Simulation summary

the first transition state in the aqueous cleavage of the Ge-O bond of Ge(OH)3-OSiH3 (a cluster model of SiGe's oxide) by HF (no further explicit waters, etchant at 1 mol/L, associative path; at this point: Ge-F forms and H transfer) was studied in ωB97M-V/SMD//B3LYP-D4, where its Ge-O Wiberg bond order (bond to the leaving group) equals 0.75, its intrinsic atomic orbital charge on the central Ge equals 1.80 e, its intrinsic atomic orbital charge on the leaving O equals -0.98 e and its Ge-F Wiberg bond order (forming bond) equals 0.17.
Within RPBE on r2SCAN+rVV10 geometries, the short-circuited Ir/o-Hf0.5Zr0.5O2/Ir heterostructure (polar Pca2_1 phase, all layers (111)-oriented) (6 cation planes thick, ordered alloy, fcc Ir strained to fit the film, abrupt single-domain model, polarization counted from cubic fluorite, with 1/2 O removed and 1/2 N added for each outermost cation at its top interface, polarized toward the top interface) (remark: not checked against measurements; includes any change in the interface's reconstruction) is found to have an energy change from the stoichiometric interface (relative to O2 and N2 at 0 K, uncorrected) of 2.62 eV per O replaced.
Mo3Al (space group Pm-3n) (Cr3Si-type structure, in shear on (001) along [110], other stresses relaxed) was studied in DFT (PBEsol) (remark: the same calculation in r2SCAN missed its lab check), where its ideal shear strength (first peak of the true stress) equals 22.6 GPa.
The H interstitial next to the Si vacancy in β-Si3N4 (space group P6_3/m) (spin-polarized, total moment 1 μB at charge state 0 and 0 μB at charge state -1) was studied in DD-r2SCAN (remark: such values missed their lab check), where its vertical emission energy if radiative (electron capture at charge 0) equals 4.27 eV, its vertical photoionization energy (electron release from charge -1) equals 6.13 eV, its vertical emission energy if radiative (hole capture at charge -1) equals 0.82 eV and its vertical photoionization energy (hole release from charge 0) equals 2.68 eV.
An O atom (bonded to 2 In and 1 Ga; 3.54 Å from the defect) at an O vacancy (charge 0; the missing O was bonded to 2 In, 1 Ga and 1 Zn; nearest metals Ga at 2.2 Å, Zn at 2.2 Å, In at 2.3 Å, In at 2.6 Å and In at 3.0 Å) in amorphous In-Ga-Zn-O (In:Ga:Zn = 2:1:1) was studied in r2SCAN meta-GGA (remark: not checked against measurements; a learned potential made the glass; includes a lasting rearrangement of the glass; with the core hole its sign may differ), where its initial-state O 1s binding-energy shift (relative to its element's mean in the defect-free film) equals -0.34 eV and its initial-state O 1s binding-energy shift (relative to the same atom without the defect) equals 0.29 eV.
Within r2SCAN ΔSCF on r2SCAN+rVV10 geometries, a C atom (in C4H8O; bonded to 2 H and 2 C; one of 2 alike) of reacted butanal (turned into C4H9O2 (with OH from the slab, on Si)) on α-cristobalite SiO2(101) surface with 4.9 single silanol groups per nm² (adsorbate coverage of 0.61 per nm²) (remark: not checked against measurements; other products may be lower) is found to have a core-level C 1s binding-energy shift (relative to C bonded to 2 H and 2 C in gaseous butanal, a mean over 2 such atoms) of -0.87 eV, an initial-state part of the C 1s shift (relative to C bonded to 2 H and 2 C in gaseous butanal, a mean over 2 such atoms) of -0.13 eV and a final-state (screening) part of the C 1s shift (relative to C bonded to 2 H and 2 C in gaseous butanal, a mean over 2 such atoms) of -0.74 eV.
adsorbed N2H4 on Rh(100) was studied in detailed balance with unit sticking on RPBE//rev-vdW-DF2 (remark: the same calculation in rev-vdW-DF2 missed its lab check on binding energies), where its log10 of the desorption rate constant in s⁻¹ (200 °C) equals 9.9, its log10 of the desorption rate constant in s⁻¹ (300 °C) equals 11.1 and its log10 of the desorption rate constant in s⁻¹ (400 °C) equals 11.9.
Interstitial O next to a Ti-for-Zr substitution in monoclinic ZrO2 (charge +1, spin 1/2, about C1 symmetry, nucleus: Ti with 7 O at 1.87 to 2.35 Å, part of the defect, 2.98 Å from the atom with the most spin) was studied in PBEsol on HSE06 geometries (remark: not checked against measurements), where its quadrupole coupling eQVzz/h of ⁴⁷Ti equals 16.2 MHz.
Within HSE06 hybrid DFT, interstitial H near the interface of amorphous ZrO2 on amorphous Al2O3 (1.4 Å into the amorphous Al2O3 from interface 2, bonded to 1 O at charge +1, bonded to 1 Zr at charge -1) (remark: one site in one model; the H stays a proton, with its electrons on the stack's own atoms) is found to have a net spin moment (charge state 0) of 1 μB, a length of the H atom's shortest bond, to O (charge state 0) of 1.000 Å, an intrinsic atomic orbital (IAO) charge of the H atom (charge state 0) of 0.37 e and a largest Hirshfeld spin of one atom, on Zr (charge state 0) of 0.42 μB.
a free-standing (101) film of 8 cation layers cut from polar orthorhombic (Pca21) Hf0.5Zr0.5O2 (polar axis c, Hf and Zr in alternate planes, with 1 × (NH2⁻ added on the positive face and H⁺ added on the negative face) per 37 Å² cell) was studied in r2SCAN+rVV10 (remark: not checked against measurements; the bare film is only metastable; sensitive to the arrangement of H), where its change in ionisation energy from the bare film (from the bulk band edge, mean of both faces) equals -0.35 eV.
Within r2SCAN+rVV10, the band of the in-plane vibration of H bonded to three Mo (mixed with the up-and-down vibration of H bonded to three Mo; the higher in wavenumber of 2 such; one mode per cell) at the reacting site after the step N2H4 → NHNH2* + H* (N2H4 dissociates at a bond to H) on adsorbate-free Mo(110) (simulation cell of 1.1 nm²) (remark: such values missed their lab check in r2SCAN+rVV10; the product may have lower forms) is found to have a harmonic wavenumber of 833 cm-1 and a harmonic wavenumber with D in place of H of 593 cm-1.
An O atom (bonded to 2 In and 2 Zn; 3.59 Å from the defect) at an O vacancy (charge +2; the missing O was bonded to 2 In and 2 Zn; nearest metals Zn at 2.1 Å, Zn at 2.2 Å, In at 2.3 Å, In at 2.8 Å and In at 3.3 Å) in amorphous In-Zn-O with In:Zn = 1:1 was studied in r2SCAN meta-GGA (remark: not checked against measurements; a learned potential made the glass; without the cell's charged background, about 0.2 eV higher per unit of positive charge; with the core hole its sign may differ), where its initial-state O 1s binding-energy shift (relative to its element's mean in the defect-free film) equals -0.11 eV and its initial-state O 1s binding-energy shift (relative to the same atom without the defect) equals 0.09 eV.
The recoil ejection of HfCl from the surface of reconstructed bare m-HfO2 (001), with O swapped for 2 Cl at 2.8 nm⁻² (Hf at z_top − 3.62 Å (z_top = highest atom), HfCl kicked as one unit along the outward normal with its shared ligands, bonded to the surface via 5 Hf-O, 1 Hf-Cl and 1 Cl-Hf, A = 1.06 nm², T = 0 K, 25.31 eV recoil, single trajectory, fragment = kicked atoms + ligands that went with them − any that came off) was studied in r2SCAN molecular dynamics, where its kinetic energy of the departing fragment along the normal (at 10.66 fs) equals 23.13 eV, its kinetic energy of the departing fragment along the normal (at 22.89 fs) equals 19.37 eV, its kinetic energy of the departing fragment along the normal (at 36.2 fs) equals 16.05 eV, its kinetic energy of the departing fragment along the normal (at 48.23 fs) equals 13.65 eV, its kinetic energy of the departing fragment along the normal (at 63.84 fs) equals 10.99 eV and its kinetic energy of the departing fragment along the normal (at 80.13 fs) equals 9.26 eV.
OH on unpassivated TiC(100) (non-dissociative adsorption, θ = 0.82 nm⁻²) was studied in RPBE (remark: the same calculation in r2SCAN+rVV10 missed its lab check; at best metastable, as a reacted form is lower in r2SCAN+rVV10), where its adsorption energy (negative if bound) equals -2.39 eV.
the reaction SiH2I2* → SiHI2* + H* on Co/Si-terminated CoSi(100) precovered with 3.4 CH2CHCH2 per nm² (1.17 nm² cell) was studied in r2SCAN+rVV10//rev-vdW-DF2 (remark: the same calculation in rev-vdW-DF2 missed its lab check on clean surfaces' barriers; the layer rearranges into a higher form than its reference, and a lower one may exist; the slab's lower magnetic state isn't used; the clean surface's value is doubtful), where its energy of the transition state less that on the clean surface, both relative to the gas equals 0.27 eV.
The H interstitial next to a Hf-for-Ge substitution in alpha-quartz GeO2 (space group P3_121) (charge +1, atom: Hf with 4 O at 1.91 to 2.08 Å, part of the defect) was studied in r2SCAN ΔSCF (remark: such values missed their lab check, which had only other elements; the frozen core may make Hf's shifts 10 to 20% too large), where its core-level Hf 4f binding-energy shift (relative to Hf on Ge's site at charge 0) equals 1.28 eV, its initial-state part of the Hf 4f shift (relative to Hf on Ge's site at charge 0) equals 1.27 eV and its final-state (screening) part of the Hf 4f shift (relative to Hf on Ge's site at charge 0) equals 0.01 eV.